DFT results

Ir self-diffusion along the coincidence interface of Ir(111) with two sheets of graphene, lattice-matched at 13:16 surface cells with a 13.9° twist, mismatch strain of -0.5% and -0.5% taken up by graphene | r2SCAN+rVV10 (remark: the same calculation in r2SCAN missed its lab check; an idealized interface) | vacancy formation energy of Ir: 1.22 eV | E^f_SIA (Ir): 1.12 eV
acetylacetonate detachment step Al(C5H7O2)Cl* → AlCl* + C5H7O2* on CoAl(110) (Al/Co-terminated), acac: acetylacetonate | harmonic transition-state theory on r2SCAN+rVV10//rev-vdW-DF2 (remark: the same calculation in rev-vdW-DF2 missed its lab check on barriers; the program warned about an electronic state; DFT didn't follow the whole path; the slab's lower magnetic state isn't used) | log10 of the forward rate constant in s⁻¹ at 200 °C: 5.9 | log10 of the forward rate constant in s⁻¹ at 300 °C: 7.3 | log10 of the forward rate constant in s⁻¹ at 400 °C: 8.2
amorphous In-Ga-Zn oxide (In:Ga:Zn = 2:1:3), In atom (bonded to 5 O; 3.90 Å from the defect) at an O vacancy holding one H (charge +1; as H on metal; the missing O was bonded to 1 In, 2 Ga and 1 Zn; nearest metals Ga at 1.8 Å, Zn at 2.0 Å, Ga at 2.3 Å, In at 2.6 Å and In at 3.3 Å) | r2SCAN meta-GGA (remark: not checked against measurements; a learned potential made the glass; without the cell's charged background, about 0.2 eV higher per unit of positive charge; with the core hole its sign may differ) | In 1s binding energy shift in the initial-state approximation, relative to the In mean in the pristine film: 0.27 eV | initial-state contribution to the In 1s binding energy shift, referenced to the same atom with no defect present: -0.04 eV
reaction of RuCl4 with CH3OH to form Ru(CH3O)Cl3 and HCl in the gas phase | ωB97M-V//ωB97X-D3(BJ) | Eckart tunneling correction factor for the highest transition state at 100 °C: 0.99 | Eckart tunneling correction factor for the highest transition state at 200 °C: 0.97 | Eckart tunneling correction factor for the highest transition state at 300 °C: 0.97 | Eckart tunneling correction factor for the highest transition state at 400 °C: 0.96
*Mo(NH3)Cl → *MoCl + *NH3 on β-Mo2N(001) (Mo/N-terminated) | harmonic transition-state theory on r2SCAN+rVV10//rev-vdW-DF2 (remark: the same calculation in rev-vdW-DF2 missed its lab check on barriers) | log10 of the forward rate constant in s⁻¹ at 200 °C: 3.8 | log10 of the forward rate constant in s⁻¹ at 300 °C: 5.4 | log10 of the forward rate constant in s⁻¹ at 400 °C: 6.5
C substituting for O near the a-Al2O3/a-InGaZnO4 interface, in the amorphous InGaZnO4, 1.2 Å away from interface 1 | HSE06 hybrid DFT (remark: one site in one model; one charge is only metastable; its depth differs with its charge; this method missed its lab check) | (-1/-2) charge transition level above the VBM of amorphous InGaZnO4: 3.72 eV
Rh grown pseudomorphically on Al(100), 1 ML coverage | r2SCAN+rVV10 | electron work function: 4.67 eV | closest film–substrate contact to Al, first film layer: 2.44 Å | magnitude of the topmost atomic layer's Hirshfeld magnetic moment per atom (spin only): 0.00 μ_B | top-layer d-band center, εd − EF: -1.56 eV
a-InGaZnO (In:Ga:Zn = 5:1:6), Zn atom (neighbours O at 1.92, 2.00, 2.01 and 2.02 Å; nearest metal Zn at 2.86 Å; 3.33 Å from the defect) at an O vacancy (charge +2; the missing O was bonded to 1 In, 1 Ga and 1 Zn; nearest metals Zn at 2.4 Å, Ga at 2.7 Å, In at 2.8 Å, Zn at 3.2 Å and Zn at 3.3 Å) | r2SCAN meta-GGA (remark: not checked against measurements; a learned potential made the glass; without the cell's charged background, about 0.2 eV higher per unit of positive charge; with the core hole its sign may differ) | Zn 1s binding energy shift in the initial-state approximation, relative to the Zn mean in the pristine film: -0.31 eV | initial-state contribution to the Zn 1s binding energy shift, referenced to the same atom with no defect present: -0.42 eV